Formula & Space group & Case & Theory & Remark & Result \\
\hline
(010) ordered Ga$_{0.4}$Al$_{0.6}$As surface & No. 8 & thickness t = 6.0 Å & HSE06 hybrid DFT & - & calculated band gap 0.91 eV \\
(100) Ca$_{2}$Pt$_{2}$In surface & No. 15 & thickness t = 19.3 Å & BEEF-vdW & - & work function 3.46 eV \\
(100) ScNiSi$_{3}$ surface & No. 65 & thickness t = 3.8 Å & DFT (PBEsol) & - & surface energy 1.71 J/m² \\
Sc3Se2S & Immm & (100) surface, 5.6 Å film & HSE06 hybrid DFT & - & density of states within about 0.2 eV of the Fermi level 0.430 states/eV per atom \\
Ni2InSn2 & - & (100) film, about 9 Å thick ({100} on the underlying tetragonal axes), with Bi for the outermost Sn & r2SCAN meta-GGA & doubtful & density of states within about 0.2 eV of the Fermi level 0.491 states/eV per atom \\
(11-20) YCuP surface & No. 187 & thickness t = 9.7 Å & r2SCAN meta-GGA & - & work function 3.67 eV \\
Ga5Ge & Cmmm & (010) surface, 17.9 Å film & HISS & - & density of states within about 0.2 eV of the Fermi level 0.322 states/eV per atom \\
ζ-Cu$_{10}$Sn$_{3}$ & No. 176 & - & MS0 & doubtful: it includes the strain energy of another functional's geometry & formation energy -0.03 eV per atom \\
TeSe2 & C2/m & sheet, 2 layers & HSE06+D3 & - & electron affinity 3.81 eV \\
Sn5CdSe6 & C2/m & - & r2SCAN meta-GGA & - & mean distance from Se to its 6 nearest neighbours 2.991 Å \\
CoCu$_{3}$Sn$_{6}$ & No. 14 & - & r2SCAN meta-GGA & - & lattice constant a 6.846 Å; lattice constant b 6.322 Å; lattice constant c 11.15 Å; density 8.022 g/cm³; mean distance to the nearest neighbour 2.577 Å; β of the conventional cell 124.4 ° \\
TaMoN2 & P-6m2 & - & PET-OMAD-S (machine-learned potential) & - & bulk modulus 335 GPa \\
BaAu3Si & R3m & (11-20) surface, 16.9 Å film & r2SCAN meta-GGA & doubtful: the cells may differ in a second way, such as a distortion that only some of them made, so their differences needn't come from the stated change & surface energy 0.81 J/m² \\
(11-20) RbFeO$_{6}$I surface & No. 149 & thickness t = 10.1 Å & rMS-RPBEl & - & ionization energy 6.25 eV \\
Ba$_{2}$PbB$_{6}$O$_{12}$ & No. 148 & rubidium at the barium position, 1 of 4 replaced & DFT (PBEsol) & - & net spin moment of the cell 1 μB; largest spin moment on one atom 0.200 μB \\
(100) Pt$_{3}$Au$_{2}$Cu$_{4}$ surface & No. 12 & thickness t = 8.0 Å & DFT-LDA & - & work function 5.29 eV \\
Sc3GeN & P4/mbm & (101) surface, 3.5 Å film & HSE12+SOC & - & calculated band gap 0.56 eV \\
Sc$_{5}$Pd$_{4}$Zn & No. 123 & - & HSE06 hybrid DFT & - & calculated band gap 0.00 eV \\
(110) B2 ScZn surface & - & thickness t = 9.3 Å & DFT-LDA & doubtful: it includes the strain energy of another functional's geometry & surface energy 1.74 J/m² \\
(110) TiIrCoSi surface & No. 216 & thickness t = 6.3 Å & SevenNet-0 (machine-learned potential) & not the ground state & surface energy 1.21 J/m² \\
Ca2PN3 & Cmce & (001) surface, 11.2 Å film & AM05 & - & calculated band gap 2.65 eV \\
awaruite (Ni$_{3}$Fe) & - & rhodium at the nickel position, 1 of 24 replaced & MS1 & - & density of states within about 0.4 eV of the Fermi level 0.613 states/eV per atom; spin polarisation near the Fermi level -56.97 %; largest spin moment on one atom 3.111 μB \\
Ti2Ru4PtAl3 & R3m & neutral Al-on-Ti antisite (next to 6 Al, 1 Pt and 7 Ru), 30-atom cell, from the pure elements & r2SCAN meta-GGA & - & formation energy 0.43 eV \\
AlB2P2As & P21 & neutral B vacancy (next to 4 P), 48-atom cell, from the pure elements & r2SCAN meta-GGA & - & formation energy 2.48 eV \\